tetragonal strontium titanate (I4/mcm, No. 140), boron hopping between interstitial positions, q=+3
functional: r2SCAN meta-GGA
migration barrier (in all three dimensions): 1.87 eV

HfO2 (P21/c), F migration by the vacancy mechanism, monoclinic, on O's site, paired with a vacancy of O, charge +3
functional: r2SCAN meta-GGA
remark: The guest and the vacancy have formal charges of one sign, so they may repel, and be kept together only by the definition
migration barrier (within the (1 0 0) plane): 1.40 eV
top of the highest hop in which the guest moves: 0.83 eV
upper bound on the migration barrier (in all three dimensions): 1.94 eV

TiO2 (P42/mnm), Au migration by the interstitial mechanism, rutile, charge +1
functional: HSE06 hybrid DFT
migration barrier (along [0 0 1]): 0.74 eV

orthorhombic disilicon dinitride oxide, chlorine hopping between interstitial positions, q=-1
functional: r2SCAN meta-GGA
remark: this method missed its lab check
migration barrier (along [0 0 1]): 0.61 eV

rutile tin dioxide, chlorine hopping between interstitial positions, q=+1
functional: CCSD(T) embedded in RPA+
remark: this method missed its lab check
migration barrier (along [0 0 1]): 0.80 eV

cubic BaZrO3 (Pm-3m), Ba migration by the interstitial mechanism, charge: 2, path: the easiest
functional: r2SCAN on a learned potential's paths
migration barrier: 0.87 eV

zincblende gallium arsenide, iron hopping between interstitial positions, q=+1, unpaired electrons: 3
functional: RPA+ on r2SCAN's orbitals
remark: The search reached its limit of time before it had tried every likely hop, so a lower path is likelier than usual
migration barrier (in all three dimensions): 0.42 eV

In6IrO12 (R-3, No. 148), migration of the indium vacancy, ion charge: 3, path: the easiest
functional: r2SCAN on a learned potential's paths
migration barrier: 1.85 eV

Hg2CdS3 (Cc, No. 9), migration of the cadmium vacancy, ion charge: 2, path: the easiest
functional: r2SCAN+rVV10 on a learned potential's paths
migration barrier: 0.71 eV

bismuth copper oxytelluride (BiCuOTe) (P4/nmm, No. 129), copper hopping between interstitial positions, ion charge: 1, path: the easiest
functional: HSE06 on a learned potential's paths
migration barrier: 0.07 eV

β-silicon nitride, tin hopping between interstitial positions, q=+2
functional: RPA+ on HSE06's orbitals
remark: this method missed its lab check
migration barrier (along [0 0 1]): 0.08 eV

θ-alumina, migration of the oxygen vacancy, q=+2
functional: CCSD(T) embedded in RPA+
remark: not checked against measurements
migration barrier (one hop, over the second shortest distance, 2.57 Å): 2.05 eV